Q: What does r2SCAN+rVV10 give for BaTe2 in I4/mcm?
A: The minimum anti-site pair energy is 3.44 eV.

Task: estimate the HSE06 result for Ag6SiO4(SO4) in I41/amd.
Answer: calculated energy band gap 0.9 eV